Computed values

PBE gives CdSnSiGeO7 (space group P1) a lattice constant a of 4.811 Å, a lattice constant b of 5.547 Å, a lattice constant c of 5.604 Å, a density of 5.180 g/cm³, a mean distance to the nearest neighbour of 1.775 Å and a shortest distance from O to its first shell of neighbours of 1.625 Å.

PBE gives Ba2CaTi3O9 (space group P4/mmm) (under biaxial strain of +0.5% in the (001) plane) a lattice constant a of 4.001 Å, a lattice constant c of 11.89 Å, a density of 5.253 g/cm³, a mean distance to the nearest neighbour of 2.141 Å, a shortest distance from Ba to its first shell of neighbours of 2.829 Å and a longest distance from Ba to its first shell of neighbours of 2.878 Å.

r2SCAN predicts that wolframite-type scandium orthotantalate ([001] axis strained uniaxially by -1.5%) has a lattice constant a of 4.849 Å, a lattice constant b of 5.717 Å, a lattice constant c of 5.048 Å, a density of 6.882 g/cm³, a mean distance to the nearest neighbour of 1.953 Å and a shortest distance from O to its first shell of neighbours of 1.894 Å.

PBE gives Hf4ZrCoBi9 (space group P4/n) a lattice constant a of 9.286 Å and a lattice constant c of 8.892 Å.